Simulation summary

Task: estimate the r2SCAN+SOC result for p-type transport in pseudobrookite TiGa$_{2}$O$_{5}$.
Answer: thermoelectric power at 300 K and a carrier density of 1e+18 cm⁻³ 658 μV K⁻¹, thermoelectric power at 300 K and a carrier density of 1e+19 cm⁻³ 459 μV K⁻¹, thermoelectric power at 300 K and a carrier density of 1e+20 cm⁻³ 264 μV K⁻¹ and thermoelectric power at 300 K and a carrier density of 1e+21 cm⁻³ 94 μV K⁻¹

Task: estimate the HSE06+SOC result for p-type transport in CaP$_{2}$N$_{4}$ (#9).
Answer: thermoelectric power at 300 K and a carrier density of 1e+18 cm⁻³ 612 μV K⁻¹, thermoelectric power at 300 K and a carrier density of 1e+19 cm⁻³ 414 μV K⁻¹, thermoelectric power at 300 K and a carrier density of 1e+20 cm⁻³ 226 μV K⁻¹ and thermoelectric power at 300 K and a carrier density of 1e+21 cm⁻³ 85 μV K⁻¹

Q: What does r2SCAN+SOC give for p-type transport in MgCaSrAsP (#36)?
A: The thermoelectric power at 300 K and a carrier density of 1e+18 cm⁻³ is 449 μV K⁻¹, the thermoelectric power at 300 K and a carrier density of 1e+19 cm⁻³ is 258 μV K⁻¹, the thermoelectric power at 300 K and a carrier density of 1e+20 cm⁻³ is 114 μV K⁻¹ and the thermoelectric power at 300 K and a carrier density of 1e+21 cm⁻³ is 43 μV K⁻¹.

Q: What does r2SCAN+SOC give for p-type transport in lithium tin oxide (Li$_{8}$SnO$_{6}$) (#148)?
A: The thermoelectric power at 300 K and a carrier density of 1e+18 cm⁻³ is 778 μV K⁻¹, the thermoelectric power at 300 K and a carrier density of 1e+19 cm⁻³ is 580 μV K⁻¹, the thermoelectric power at 300 K and a carrier density of 1e+20 cm⁻³ is 382 μV K⁻¹ and the thermoelectric power at 300 K and a carrier density of 1e+21 cm⁻³ is 193 μV K⁻¹.

Task: estimate the HSE06+SOC result for holes in Ca12Al14O33 (I-4) (remark: The holes are so heavy that they may hop rather than move in bands, which the calculation assumes).
Answer: thermoelectric power at 300 K and a carrier density of 1e+18 cm⁻³ 725 μV K⁻¹, thermoelectric power at 300 K and a carrier density of 1e+19 cm⁻³ 526 μV K⁻¹ and thermoelectric power at 300 K and a carrier density of 1e+20 cm⁻³ 327 μV K⁻¹

Task: estimate the r2SCAN+SOC result for electrons in In2ZrBr6 (P4/mnc).
Answer: thermoelectric power at 300 K and a carrier density of 1e+18 cm⁻³ -592 μV K⁻¹, thermoelectric power at 300 K and a carrier density of 1e+19 cm⁻³ -396 μV K⁻¹, thermoelectric power at 300 K and a carrier density of 1e+20 cm⁻³ -214 μV K⁻¹ and thermoelectric power at 300 K and a carrier density of 1e+21 cm⁻³ -76 μV K⁻¹

Q: What does HSE06 give for electrons in LaNb7O12 (P21/c)?
A: The thermoelectric power at 300 K and a carrier density of 1e+18 cm⁻³ is -614 μV K⁻¹, the thermoelectric power at 300 K and a carrier density of 1e+19 cm⁻³ is -416 μV K⁻¹, the thermoelectric power at 300 K and a carrier density of 1e+20 cm⁻³ is -220 μV K⁻¹ and the thermoelectric power at 300 K and a carrier density of 1e+21 cm⁻³ is -43 μV K⁻¹.

Q: What does r2SCAN+SOC give for p-type transport in Zn$_{4}$OS$_{3}$ (#215)?
A: The thermoelectric power at 300 K and a carrier density of 1e+18 cm⁻³ is 618 μV K⁻¹, the thermoelectric power at 300 K and a carrier density of 1e+19 cm⁻³ is 421 μV K⁻¹, the thermoelectric power at 300 K and a carrier density of 1e+20 cm⁻³ is 234 μV K⁻¹ and the thermoelectric power at 300 K and a carrier density of 1e+21 cm⁻³ is 87 μV K⁻¹.

Task: estimate the r2SCAN+SOC result for p-type transport in SiOF$_{2}$ (#52) (remark: The holes are so heavy that they may hop rather than move in bands, which the calculation assumes).
Answer: thermoelectric power at 300 K and a carrier density of 1e+18 cm⁻³ 777 μV K⁻¹, thermoelectric power at 300 K and a carrier density of 1e+19 cm⁻³ 578 μV K⁻¹, thermoelectric power at 300 K and a carrier density of 1e+20 cm⁻³ 381 μV K⁻¹ and thermoelectric power at 300 K and a carrier density of 1e+21 cm⁻³ 190 μV K⁻¹

Q: What does r2SCAN+SOC give for p-type transport in SiS (#36) (remark: The undoped crystal's own electrons and holes change the coefficient by 10 μV/K or more up to 10¹⁹ per cm³ at 600 K and up to 10¹⁹ at 900 K, and the second set's often at heavier doping and lower temperature too. Those values, of which some even have their sign reversed, hang on the gap, and on giving electrons and holes the same relaxation time. r2SCAN usually makes a gap too narrow. HSE06 gives these bands a gap of 0.83 eV)?
A: The thermoelectric power at 300 K and a carrier density of 1e+18 cm⁻³ is 469 μV K⁻¹, the thermoelectric power at 300 K and a carrier density of 1e+19 cm⁻³ is 274 μV K⁻¹, the thermoelectric power at 300 K and a carrier density of 1e+20 cm⁻³ is 102 μV K⁻¹ and the thermoelectric power at 300 K and a carrier density of 1e+21 cm⁻³ is 25 μV K⁻¹.

Q: What does HSE06+SOC give for n-type conduction in yttrium indium oxide (Y$_{3}$InO$_{6}$) (#148)?
A: The thermoelectric power at 300 K and a carrier density of 1e+18 cm⁻³ is -392 μV K⁻¹, the thermoelectric power at 300 K and a carrier density of 1e+19 cm⁻³ is -203 μV K⁻¹ and the thermoelectric power at 300 K and a carrier density of 1e+20 cm⁻³ is -63 μV K⁻¹.

Task: estimate the HSE06+SOC result for n-type conduction in strontium platinum oxide (SrPtO$_{3}$) (#63).
Answer: thermoelectric power at 300 K and a carrier density of 1e+18 cm⁻³ -707 μV K⁻¹, thermoelectric power at 300 K and a carrier density of 1e+19 cm⁻³ -509 μV K⁻¹, thermoelectric power at 300 K and a carrier density of 1e+20 cm⁻³ -314 μV K⁻¹ and thermoelectric power at 300 K and a carrier density of 1e+21 cm⁻³ -139 μV K⁻¹

Task: estimate the r2SCAN+SOC result for p-type transport in As$_{2}$Te$_{2}$Se (#166) (remark: The undoped crystal's own electrons and holes change the coefficient by 10 μV/K or more up to 10¹⁸ per cm³ at 600 K and up to 10¹⁹ at 900 K, and the second set's often at heavier doping and lower temperature too. Those values, of which some even have their sign reversed, hang on the gap, and on giving electrons and holes the same relaxation time. r2SCAN usually makes a gap too narrow. HSE06 gives these bands a gap of 0.62 eV).
Answer: thermoelectric power at 300 K and a carrier density of 1e+18 cm⁻³ 522 μV K⁻¹, thermoelectric power at 300 K and a carrier density of 1e+19 cm⁻³ 328 μV K⁻¹, thermoelectric power at 300 K and a carrier density of 1e+20 cm⁻³ 157 μV K⁻¹ and thermoelectric power at 300 K and a carrier density of 1e+21 cm⁻³ 58 μV K⁻¹

Q: What does r2SCAN+SOC give for n-type conduction in TiBa$_{2}$Se$_{2}$S$_{2}$ (#139) (remark: The undoped crystal's own electrons and holes change the coefficient by 10 μV/K or more up to 10¹⁹ per cm³ at 300 K, up to 10²⁰ at 600 K and up to 10²⁰ at 900 K, and the second set's often at heavier doping and lower temperature too. Those values hang on the gap, and on giving electrons and holes the same relaxation time. r2SCAN can close a real gap. HSE06 gives these bands a gap of 0.36 eV)?
A: The thermoelectric power at 300 K and a carrier density of 1e+18 cm⁻³ is -70 μV K⁻¹, the thermoelectric power at 300 K and a carrier density of 1e+19 cm⁻³ is -88 μV K⁻¹ and the thermoelectric power at 300 K and a carrier density of 1e+20 cm⁻³ is -59 μV K⁻¹.

Q: What does r2SCAN+SOC give for electrons in Ag2HgSnTe2S2 (Fmm2) (remark: The undoped crystal's own electrons and holes change the coefficient by 10 μV/K or more up to 10¹⁸ per cm³ at 300 K, up to 10¹⁹ at 600 K and up to 10²⁰ at 900 K, and the second set's often at heavier doping and lower temperature too. Those values hang on the overlap, and on giving electrons and holes the same relaxation time. r2SCAN can close a real gap. HSE06 gives these bands a gap of 0.29 eV)?
A: The thermoelectric power at 300 K and a carrier density of 1e+18 cm⁻³ is -15 μV K⁻¹, the thermoelectric power at 300 K and a carrier density of 1e+19 cm⁻³ is -68 μV K⁻¹ and the thermoelectric power at 300 K and a carrier density of 1e+20 cm⁻³ is -48 μV K⁻¹.

Q: What does r2SCAN+SOC give for p-type transport in C$_{6}$H$_{3}$KN$_{2}$O$_{4}$ (#9) (remark: The holes are so heavy that they may hop rather than move in bands, which the calculation assumes)?
A: The thermoelectric power at 300 K and a carrier density of 1e+18 cm⁻³ is 746 μV K⁻¹, the thermoelectric power at 300 K and a carrier density of 1e+19 cm⁻³ is 548 μV K⁻¹, the thermoelectric power at 300 K and a carrier density of 1e+20 cm⁻³ is 349 μV K⁻¹ and the thermoelectric power at 300 K and a carrier density of 1e+21 cm⁻³ is 151 μV K⁻¹.

Task: estimate the r2SCAN+SOC result for n-type conduction in indium bromide (InBr$_{3}$) (#12).
Answer: thermoelectric power at 300 K and a carrier density of 1e+18 cm⁻³ -445 μV K⁻¹, thermoelectric power at 300 K and a carrier density of 1e+19 cm⁻³ -266 μV K⁻¹, thermoelectric power at 300 K and a carrier density of 1e+20 cm⁻³ -152 μV K⁻¹ and thermoelectric power at 300 K and a carrier density of 1e+21 cm⁻³ -57 μV K⁻¹

Task: estimate the HSE06+SOC result for n-type conduction in kesterite SnZnAg$_{2}$Te$_{4}$.
Answer: thermoelectric power at 300 K and a carrier density of 1e+18 cm⁻³ -211 μV K⁻¹, thermoelectric power at 300 K and a carrier density of 1e+19 cm⁻³ -120 μV K⁻¹ and thermoelectric power at 300 K and a carrier density of 1e+20 cm⁻³ -64 μV K⁻¹

Q: What does HSE06+SOC give for holes in rock-salt SrO (Fm-3m)?
A: The thermoelectric power at 300 K and a carrier density of 1e+18 cm⁻³ is 691 μV K⁻¹, the thermoelectric power at 300 K and a carrier density of 1e+19 cm⁻³ is 494 μV K⁻¹, the thermoelectric power at 300 K and a carrier density of 1e+20 cm⁻³ is 308 μV K⁻¹ and the thermoelectric power at 300 K and a carrier density of 1e+21 cm⁻³ is 167 μV K⁻¹.

Task: estimate the r2SCAN+SOC result for n-type conduction in HgAg$_{2}$GeTe$_{2}$S$_{2}$ (#5) (remark: The undoped crystal's own electrons and holes change the coefficient by 10 μV/K or more up to 10¹⁸ per cm³ at 600 K and up to 10¹⁹ at 900 K, and the second set's often at heavier doping and lower temperature too. Those values hang on the gap, and on giving electrons and holes the same relaxation time. r2SCAN usually makes a gap too narrow. HSE06 gives these bands a gap of 0.75 eV).
Answer: thermoelectric power at 300 K and a carrier density of 1e+18 cm⁻³ -215 μV K⁻¹, thermoelectric power at 300 K and a carrier density of 1e+19 cm⁻³ -76 μV K⁻¹ and thermoelectric power at 300 K and a carrier density of 1e+20 cm⁻³ -54 μV K⁻¹

Q: What does r2SCAN+SOC give for n-type conduction in barium vanadium oxide (Ba$_{2}$V$_{2}$O$_{7}$) (#12)?
A: The thermoelectric power at 300 K and a carrier density of 1e+18 cm⁻³ is -723 μV K⁻¹, the thermoelectric power at 300 K and a carrier density of 1e+19 cm⁻³ is -525 μV K⁻¹, the thermoelectric power at 300 K and a carrier density of 1e+20 cm⁻³ is -328 μV K⁻¹ and the thermoelectric power at 300 K and a carrier density of 1e+21 cm⁻³ is -145 μV K⁻¹.

Q: What does HSE06+SOC give for holes in AgB3O5 (Pna21) (remark: The holes are so heavy that they may hop rather than move in bands, which the calculation assumes)?
A: The thermoelectric power at 300 K and a carrier density of 1e+18 cm⁻³ is 776 μV K⁻¹, the thermoelectric power at 300 K and a carrier density of 1e+19 cm⁻³ is 577 μV K⁻¹, the thermoelectric power at 300 K and a carrier density of 1e+20 cm⁻³ is 378 μV K⁻¹ and the thermoelectric power at 300 K and a carrier density of 1e+21 cm⁻³ is 177 μV K⁻¹.

Q: What does r2SCAN+SOC give for p-type transport in magnesium zinc oxide (MgZn$_{3}$O$_{4}$) (#31)?
A: The thermoelectric power at 300 K and a carrier density of 1e+18 cm⁻³ is 676 μV K⁻¹, the thermoelectric power at 300 K and a carrier density of 1e+19 cm⁻³ is 479 μV K⁻¹, the thermoelectric power at 300 K and a carrier density of 1e+20 cm⁻³ is 289 μV K⁻¹ and the thermoelectric power at 300 K and a carrier density of 1e+21 cm⁻³ is 129 μV K⁻¹.

Task: estimate the HSE06+SOC result for holes in Na2LiAlP2 (Cmce).
Answer: thermoelectric power at 300 K and a carrier density of 1e+18 cm⁻³ 634 μV K⁻¹, thermoelectric power at 300 K and a carrier density of 1e+19 cm⁻³ 437 μV K⁻¹, thermoelectric power at 300 K and a carrier density of 1e+20 cm⁻³ 245 μV K⁻¹ and thermoelectric power at 300 K and a carrier density of 1e+21 cm⁻³ 83 μV K⁻¹

Q: What does r2SCAN+SOC give for p-type transport in calcium gallium arsenide (CaGa$_{2}$As$_{2}$) (#166) (remark: The undoped crystal's own electrons and holes change the coefficient by 10 μV/K or more up to 10¹⁹ per cm³ at 600 K and up to 10¹⁹ at 900 K, and the second set's often at heavier doping and lower temperature too. Those values hang on the gap, and on giving electrons and holes the same relaxation time. r2SCAN usually makes a gap too narrow. HSE06 gives these bands a gap of 0.38 eV)?
A: The thermoelectric power at 300 K and a carrier density of 1e+18 cm⁻³ is 239 μV K⁻¹, the thermoelectric power at 300 K and a carrier density of 1e+19 cm⁻³ is 97 μV K⁻¹ and the thermoelectric power at 300 K and a carrier density of 1e+20 cm⁻³ is 33 μV K⁻¹.

Q: What does HSE06+SOC give for p-type transport in CuBaSF (#129)?
A: The thermoelectric power at 300 K and a carrier density of 1e+18 cm⁻³ is 637 μV K⁻¹, the thermoelectric power at 300 K and a carrier density of 1e+19 cm⁻³ is 439 μV K⁻¹, the thermoelectric power at 300 K and a carrier density of 1e+20 cm⁻³ is 240 μV K⁻¹ and the thermoelectric power at 300 K and a carrier density of 1e+21 cm⁻³ is 59 μV K⁻¹.

Task: estimate the r2SCAN+SOC result for n-type conduction in γ-Li$_{3}$PS$_{4}$.
Answer: thermoelectric power at 300 K and a carrier density of 1e+18 cm⁻³ -594 μV K⁻¹, thermoelectric power at 300 K and a carrier density of 1e+19 cm⁻³ -396 μV K⁻¹, thermoelectric power at 300 K and a carrier density of 1e+20 cm⁻³ -210 μV K⁻¹ and thermoelectric power at 300 K and a carrier density of 1e+21 cm⁻³ -65 μV K⁻¹

Q: What does r2SCAN+SOC give for electrons in BaCa2Sb2 (P-3m1)?
A: The thermoelectric power at 300 K and a carrier density of 1e+18 cm⁻³ is -530 μV K⁻¹, the thermoelectric power at 300 K and a carrier density of 1e+19 cm⁻³ is -334 μV K⁻¹, the thermoelectric power at 300 K and a carrier density of 1e+20 cm⁻³ is -152 μV K⁻¹ and the thermoelectric power at 300 K and a carrier density of 1e+21 cm⁻³ is -41 μV K⁻¹.

Task: estimate the r2SCAN+SOC result for n-type conduction in monoclinic metaboric acid (HBO$_{2}$).
Answer: thermoelectric power at 300 K and a carrier density of 1e+18 cm⁻³ -422 μV K⁻¹, thermoelectric power at 300 K and a carrier density of 1e+19 cm⁻³ -229 μV K⁻¹, thermoelectric power at 300 K and a carrier density of 1e+20 cm⁻³ -78 μV K⁻¹ and thermoelectric power at 300 K and a carrier density of 1e+21 cm⁻³ -32 μV K⁻¹

Q: What does r2SCAN+SOC give for n-type conduction in strontium calcium magnesium selenide (Sr$_{2}$CaMgSe$_{4}$) (#10)?
A: The thermoelectric power at 300 K and a carrier density of 1e+18 cm⁻³ is -464 μV K⁻¹, the thermoelectric power at 300 K and a carrier density of 1e+19 cm⁻³ is -273 μV K⁻¹, the thermoelectric power at 300 K and a carrier density of 1e+20 cm⁻³ is -118 μV K⁻¹ and the thermoelectric power at 300 K and a carrier density of 1e+21 cm⁻³ is -32 μV K⁻¹.

Q: What does r2SCAN+SOC give for n-type conduction in olivine-type Mg$_{2}$SiS$_{4}$?
A: The thermoelectric power at 300 K and a carrier density of 1e+18 cm⁻³ is -413 μV K⁻¹, the thermoelectric power at 300 K and a carrier density of 1e+19 cm⁻³ is -221 μV K⁻¹, the thermoelectric power at 300 K and a carrier density of 1e+20 cm⁻³ is -75 μV K⁻¹ and the thermoelectric power at 300 K and a carrier density of 1e+21 cm⁻³ is -34 μV K⁻¹.

Task: estimate the HSE06+SOC result for p-type transport in lutetium gallium oxide (LuGaO$_{3}$) (#194).
Answer: thermoelectric power at 300 K and a carrier density of 1e+18 cm⁻³ 574 μV K⁻¹, thermoelectric power at 300 K and a carrier density of 1e+19 cm⁻³ 378 μV K⁻¹, thermoelectric power at 300 K and a carrier density of 1e+20 cm⁻³ 193 μV K⁻¹ and thermoelectric power at 300 K and a carrier density of 1e+21 cm⁻³ 65 μV K⁻¹